Calculated properties

When an O atom (bonded to 1 Ga and 2 Zn; 3.62 Å from the defect) at interstitial H (charge -1; as H on metal; nearest metals Zn at 1.6 Å, In at 2.5 Å, Zn at 2.7 Å, Zn at 3.0 Å and In at 3.1 Å) in a-InGaZnO4 at a low density of 4.75 g/cm³ is calculated with LAK on r2SCAN geometries (remark: such values missed their lab check; a learned potential made the glass; usually not the lowest form at this charge; includes a lasting rearrangement of the glass), the oxygen-17 quadrupolar coupling C_Q is 3.61 MHz.